Calculated properties

DFT-r2SCAN predicts that Na<sub>6</sub>SbBi [P-6m2] has a Debye characteristic temperature from elastic data of 214.3 K.

RPBE gives TaNbC<sub>2</sub> [P4/mmm] a Debye characteristic temperature from elastic data of 622.1 K.

MACE-MPA-0 (machine-learned potential) predicts that NaCuO [P4/mmm] has a Debye characteristic temperature from elastic data of 404.1 K.

GFN1-xTB (tight binding) predicts that SnGe<sub>4</sub>Si<sub>7</sub> [Cm] has a Debye characteristic temperature from elastic data of 368.1 K.

DFT-PBE predicts that In<sub>4</sub>P<sub>2</sub>AsSb [Amm2] has a Debye characteristic temperature from elastic data of 240.2 K.

DFT-PBE gives SnSiO4 [Cmmm] a Debye characteristic temperature from elastic data of 706.2 K.

DFT-PBE predicts that GeSiS<sub>4</sub> [I-4] has a Debye characteristic temperature from elastic data of 279.8 K.

DFT-PBEsol gives In3GaN2As2 [P-4m2] a Debye characteristic temperature from elastic data of 248.2 K.

Experiment gives Al (phase not stated) a Debye temperature of 398 K (19 to 773 K, calorimetric, fit over the temperature range). DFT-PBEsol predicts that hcp Al [P63/mmc] has a Debye characteristic temperature from elastic data of 394.8 K.

DFT-r2SCAN predicts that In<sub>2</sub>GaAlS<sub>6</sub> [P-6m2] has a Debye characteristic temperature from elastic data of 347.9 K.

DFT (LDA) predicts that Li<sub>2</sub>TaSbO<sub>6</sub> [R3] has a Debye characteristic temperature from elastic data of 607.6 K.

DFT-PBEsol predicts that LuGaO3 [Cm] has a Debye characteristic temperature from elastic data of 249.2 K.

PET-OMAD-S+D3(BJ) (machine-learned potential) gives Ga3AlAs3Sb [Amm2] a Debye characteristic temperature from elastic data of 300.4 K.

PET-OMAD-S+D3(BJ) (machine-learned potential) predicts that In2GaSb2As [Imm2] has a Debye characteristic temperature from elastic data of 209.0 K.

DFT-PBEsol gives BaSrTa<sub>2</sub>O<sub>6</sub> [Fm-3m] a Debye characteristic temperature from elastic data of 474.8 K.

Measurements on Co (Fm-3m) find a Debye temperature of 410 K (cubic). DFT-PBEsol gives cobalt [Fm-3m] a Debye characteristic temperature from elastic data of 524.1 K.

PET-OMat-S (machine-learned potential) predicts that Sn<sub>4</sub>GeSi<sub>7</sub> [Cm] has a Debye characteristic temperature from elastic data of 327.1 K.

DFT-PBEsol gives AlB2-type tungsten diboride a Debye characteristic temperature from elastic data of 573.0 K.

DFT-PBEsol predicts that KLaSn<sub>2</sub>O<sub>6</sub> [Cmmm] (in the unit cell of KLaTi<sub>2</sub>O<sub>6</sub>) has a Debye characteristic temperature from elastic data of 576.5 K.

PET-OMat-S (machine-learned potential) gives Ga5AlNAs5 [Pm] a Debye characteristic temperature from elastic data of 345.2 K.

PET-OMat-S (machine-learned potential) gives TaVSi<sub>4</sub> [P6<sub>2</sub>22] a Debye characteristic temperature from elastic data of 584.0 K.

BLYP gives NaAgBr<sub>2</sub> [P4/mmm] a Debye characteristic temperature from elastic data of 161.5 K.

PET-OMat-S+D3(BJ) (machine-learned potential) gives In4Al2As5Sb [P1] a Debye characteristic temperature from elastic data of 248.1 K.

Measurements on PbS (Fm-3m) find a Debye temperature of 220 K (calorimetric, average over 20-260 K). r2SCAN+rVV10 gives B1 lead sulfide (geometry optimized from Pmmn) a Debye characteristic temperature from elastic data of 233.1 K.